a-SiO2 (4.1 OH/nm²), MoO2Cl2 adsorbed on a full inhibitor layer of (3-aminopropyl)triethoxysilane (bound by APTES + H* → SiC7H18NO2* + C2H6O; 1.4 per nm²), surface cell area 1.45 nm² / transition-state theory on rev-vdW-DF2//r²SCAN+rVV10 (remark: not checked against measurements; one patch of a glass that a learned potential made; the slab has a lower form; with estimated vibrations) / Arrhenius parameter Ea of molecular desorption at 400 °C 0.76 eV / base-10 logarithm of the rate constant for desorption of the intact molecule in s⁻¹ at 250 °C 11.0 / base-10 logarithm of the rate constant for desorption of the intact molecule in s⁻¹ at 400 °C 12.7